Task: estimate the r²SCAN+rVV10 result for a C atom (bonded to 3 H and N; 1.7 Å above the adsorbate-free surface's top heavy atom) of intact adsorbed HfCp(NMe2)3 on fluorinated (1̄11) face of monoclinic-phase HfO₂ carrying 18.3 fluorine atoms per square nanometer (coverage 0.76 per nm²) (remark: the surface is metastable, as it has a lower form; a bond of the surface opens).
Answer: shortest C-H bond distance 1.09 Å, d_max(C–H) 1.10 Å and internuclear distance of the carbon-nitrogen bond 1.45 Å

Q: What does rev-vdW-DF2 give for Ru_2 on clean Ge(100)-p(2×2) with buckled dimers (lowest form found, including any reaction with the surface) (remark: the same calculation in r2SCAN+rVV10 missed its lab check; an atom lies within the surface; the lowest form lies wholly beneath the top layer; it reacts with the surface, and a lower structure may well be missing)?
A: The energy per atom to break the cluster up completely into isolated adatoms on the surface is -0.54 eV and the formation energy per atom with respect to bulk metal is 0.86 eV.

Q: What does r²SCAN+rVV10 give for Ru(acac)3 adsorbed on hydroxylated anatase TiO2(001), with 4.7 terminal OH per nm² (coverage 0.39 per nm², intact) (remark: the gap nearly closes, so it's sensitive to the cell and method; the real surface's reconstruction is left out)?
A: The surface distortion energy is 0.27 eV, the ΔE_def of the adsorbate is 0.17 eV, the interaction energy of the deformed adsorbate and surface is -1.84 eV and the nonlocal vdW term of the adsorption energy is -0.60 eV.

Task: estimate the DD-r²SCAN result for Fe on Si's site in 4H-SiC (P63mc) (on the hexagonal site of Si, net spin 3 μB at charge +1 and 4 μB at charge 0) (remark: the spin is unsure).
Answer: offset ΔQ of the potential energy curve minima for charge states +1 and 0 0.70 amu^½ Å and largest atomic displacement between the +1 and 0 charge states 0.05 Å

Task: estimate the TASK result for interstitial O near the interface of SiO2 on Si(111) (0.6 Å into the Si from interface 1, bonded to 2 Si at charge 0, bonded to 2 Si at charge -2) (remark: one site in one model; shallow levels aren't counted).
Answer: equilibrium charge state for any Fermi level position in the Si gap 0.00 e

Q: What does RPBE ΔSCF on r²SCAN+rVV10 geometries give for a surface Cu atom (bonded to 9 Cu, and to N of the adsorbate; 0.3 Å above the adsorbate-free surface's top heavy atom; one of 2 alike) beside intact adsorbed HfCp(NMe2)3 on bare (100)-oriented copper surface (coverage 0.99 per nm²) (remark: its lab check passed, but had no case like this)?
A: The Cu 2p3/2 binding energy (referenced to the Fermi level, calibrated to one measured line) is 932.51 eV and the EB(Cu 2p3/2) − EB(substrate Cu 2p3/2) is -0.30 eV.

Q: What does DFT (r2SCAN) give for the Ca–vacancy pair moving on the La sublattice in A-lanthana (path: the lowest for long-range travel within one plane, charge -4) (remark: the pair may not be bound; a rival form or path lies close; not checked against measurements)?
A: The activation volume for migration (positive when the barrier increases with pressure) is 10.2 Å³, the ∂Em/∂ε_biax in the (001) plane, tensile strain positive is -88 meV/%, the lower limit over orientations of the slope of hopping barrier versus tensile strain, uniaxial loading along [100] is -102 meV/% and the (∂Em/∂ε)_max over orientations, uniaxial stress along [100], tension positive is 135 meV/%.

Q: What does ωB97M-V/C-PCM//B3LYP-D4 give for hydrolytic cleavage of the titanium–oxygen bond of the TiO₂ model compound Ti(OH)F₂-OTi(OH)₃ by H₃O⁺ in aqueous acid (3 further explicit waters, etchant at 1 mol/L, hydrolysis) (remark: this method missed its lab check; the change with temperature is unreliable; the metal has fewer neighbors than in many solids, so may react far more easily than its film; the metal may hold too few waters; ωB97M-V's barriers on metals are below measured ones; forms with a further bridge, which can be much lower, were left out)?
A: The lg(k/s⁻¹) per bond from Eyring theory at 80 °C and c(etchant) = 1 mol/L is 5.2 and the lg(k/s⁻¹) per bond from Eyring theory at 160 °C and c(etchant) = 1 mol/L is 6.7.

Task: estimate the DFT (r2SCAN) result for BAs (F-43m) with Se on 3.12% of the As sites (1.1×10²¹ cm⁻³) (periodic array of neutral dopants, at the undoped r2SCAN lattice, no spin-orbit coupling) (remark: the same calculation in HSE06 missed its lab check).
Answer: Fermi level position with respect to the valence band edge (EF − Ev) 1.625 eV, optical effective mass of the conduction electrons 0.393 m_e and Drude plasma frequency 2.00 eV

Task: estimate the DFT (r2SCAN) result for an O atom (bonded to 2 Ga and 1 Zn; 3.69 Å from the defect) at interstitial H (charge +1; as a hydroxyl; nearest metals Zn at 2.5 Å, Zn at 2.6 Å, Zn at 2.6 Å, Zn at 2.7 Å and Zn at 2.7 Å) in Ga-Zn-O in the amorphous phase (Ga:Zn at. ratio 1:5) (remark: not checked against measurements; a learned potential made the glass; includes a lasting rearrangement of the glass; without the cell's charged background, about 0.2 eV higher per unit of positive charge; with the core hole its sign may differ).
Answer: initial-state oxygen 1s core-electron binding energy minus its mean value in the film without defects 0.42 eV and defect-induced initial-state shift in the O 1s binding energy of the same atom 0.13 eV

Q: What does DFT (PBEsol) give for the fcc Ir/FeB-type TiSi interface with (111)/(010) orientation (listed from the bottom up, matched at 15:3 surface cells, strained by up to 1.3%, each crystal's close-packed rows turned from the last one's by 8°) (remark: the same calculation in r2SCAN missed its lab check; an idealized interface)?
A: The work of adhesion between lower Ir and upper TiSi is 4.82 J/m2.

Q: What does r²SCAN on r²SCAN+rVV10 geometries give for a C atom (bonded to H, N and C, and to Pt of the surface; one of 2 alike) of intact adsorbed pyridine on bare (111)-oriented platinum surface (coverage 0.94 per nm²)?
A: The Q_Bader of C (ground state) is 0.40 e, the QTAIM charge of C in the presence of the core hole, including the hole's charge is -0.75 e and the screening electrons gained by the adsorbate with the core hole (Bader count, which overstates charge transfer) is 0.86.

Q: What does PBEsol ΔSCF on r²SCAN geometries give for an O atom (bonded to 3 Hf at 2.07 to 2.13 Å; 2.3 Å from the defect's centre; 3.7 Å into the monoclinic HfO2(010) from the electrode's outer plane) at an O vacancy (1.7 Å into the monoclinic HfO2(010) from the electrode's outer plane) in a stack of monoclinic HfO2(010) between Mo(110) electrodes with 5.6 more O per nm² (remark: atoms' shifts narrowly missed their lab check; one small model of the interface)?
A: The change in the same atom's O 1s binding energy on introducing the defect is 0.16 eV, the O 1s binding-energy shift excluding final-state screening, vs. the same atom with no defect is 0.33 eV and the final-state contribution to the O 1s core-level shift relative to the same atom without the defect is -0.17 eV.

Q: What does rev-vdW-DF2 give for Al(acac)3 in the solid state (molecular crystal, space group P21/c, 12 formula units per primitive cell)?
A: The average length of the Al–O bonds is 1.898 Å, the nearest O–H distance between neighboring molecules is 2.30 Å, the nearest C–C distance between neighbouring molecules is 3.32 Å, the nearest C–H distance between neighboring molecules is 2.76 Å and the nearest Al–C distance between neighboring molecules is 4.30 Å.

Q: What does DFT (r2SCAN) give for Mg-doped polar orthorhombic Hf₀.₇₅Zr₀.₂₅O₂ (Pca2₁) with Mg on 6.25% of cation sites and charge-compensating vacancies on 3.12% of O sites (stress-free, one quasi-random Hf23Zr7Mg2O62 cell, uniform polarization reversal through the tetragonal structure) (remark: not checked against measurements)?
A: The energy barrier to polarisation reversal, ΔEb is 41.8 meV per formula unit, the relative energy of the reversed state (initial state = 0, dopants not redistributed) is 3.3 meV per formula unit and the Ps along c (ΔP/2) is 45.3 μC/cm2.

Task: estimate the hybrid DFT (HSE06) result for a Fᵢ-Cl_{O} pair in monoclinic zirconium dioxide (charge +1, spin 1/2, on the O site with 3 Zr at a mean 2.09 Å, about C1 symmetry, nucleus: O with 4 Zr at 2.17 to 2.26 Å, 2.66 Å from the atom with the most spin) (remark: this charge is never the stable one).
Answer: isotropic hyperfine interaction with the oxygen-17 nucleus -8.01 MHz, ¹⁷O anisotropic hfi parameter (A∥ − a)/2 -4.13 MHz, ¹⁷O quadrupole coupling constant -0.80 MHz, asymmetry parameter η 0.66, atomic spin population (Voronoi partitioning) 0.022 electrons and s contribution to the site's PAW-sphere spin magnetisation 0.001 electrons